With LAK ΔSCF on r2SCAN geometries, we obtain for an O atom (neighbours Zn at 1.92 Å (which has 4 O), In at 2.06 Å (6 O), In at 2.13 Å (6 O), In at 2.23 Å (5 O); 3.37 Å from the defect) at an O vacancy holding one H (charge -1; as H on metal; the missing O was bonded to 1 In and 2 Ga; nearest metals Ga at 1.9 Å, In at 2.0 Å, Ga at 2.7 Å, Zn at 3.1 Å and Zn at 3.3 Å) in amorphous multicomponent oxide with In, Ga and Zn cations in a mole ratio of 2:1:1 (remark: not checked against measurements; a learned potential made the glass; it may ionize in a larger cell; metals trap two of the electrons, and in HSE06 such forms are almost never as stable as charge +1; without the cell's charged background, about 0.2 eV higher per unit of positive charge) an O 1s BE shift vs. mean O BE of the defect-free film of 0.07 eV.
Calculations on a parallel bilayer of H-MoTe2 sliding from AbA BcB to AbA CaC stacking (under a vertical pressure of 4 GPa, sites lettered from the bottom, anions in capitals) with r2SCAN+rVV10 (remark: not checked against measurements) yield a C11 component of the monolayer's 2D stiffness tensor of 90.9 N/m and a C12 component of the monolayer's 2D stiffness tensor of 20.8 N/m.
With RPBE, we obtain for vacancy-assisted diffusion of substitutional ruthenium on nickel sites in fcc Ni (path: the lowest for long-range travel) (remark: a rival form or path lies close; this method missed its lab check) a volume of migration, defined as +∂E_m/∂p of 1.3 Å³, a lowest slope of migration energy vs. tensile biaxial strain in the (111) plane among hop orientations of -43 meV/%, a strain derivative of the migration barrier for biaxial strain in the (111) plane (tensile positive), maximum over orientations of 3 meV/%, a min. dE_m/dε over orientations (uniaxial stress ∥ [100], tensile ε > 0) of -80 meV/% and an upper limit over orientations of the slope of hopping barrier versus tensile strain, uniaxial loading along [100] of 34 meV/%.
With ωB97M-V//r2SCAN+rVV10, we obtain for Pt(MeCp)Me3 adsorbed on amorphous Al2O3 with 7.2 OH per nm² (coverage 0.90 per nm², intact) (remark: not checked against measurements; one small patch, and a learned potential made the glass; the surface is metastable, as it has a lower form) a binding energy to the surface (negative if bound) of -1.03 eV.
Calculations on a neutral H atom interacting with a neutral Y atom in vacuum (lowest electronic state found, spin-unrestricted) with scalar-relativistic LDA (remark: unlike r2SCAN's) yield a number of spin-up minus spin-down electrons with the atoms 0.5 Å apart of 0.00.
With rev-vdW-DF2, we obtain for SiCl2CH3 on the Si-terminated (10-12) surface of TaSi2 (remark: this method missed its lab check) a formation energy relative to CH4(g), SiH4(g), HCl(g) and H2(g) of -2.27 eV.
With DFT-r2SCAN, we obtain for a Zn atom (bonded to 4 O; 3.94 Å from the defect) at interstitial H (charge -1; as H on metal; nearest metals Zn at 1.6 Å, Zn at 1.7 Å, Zn at 2.7 Å, Zn at 2.8 Å and In at 2.8 Å) in amorphous indium zinc oxide with an atomic In:Zn ratio of 1:5 (remark: such values missed their lab check; a learned potential made the glass; usually not the lowest form at this charge) a C_Q(⁶⁷Zn) of 25.1 MHz and an EFG asymmetry parameter η of 0.84.
With PBE0-D3(BJ)//ωB97X-D3(BJ), we obtain for the gas-phase ion-pair formation e⁻ + TeH(NEtMe) → TeH⁻ + NEtMe⁺ (rearranged) + e⁻ (remark: not checked against measurements) a thermochemical threshold at 0 K of 4.87 eV.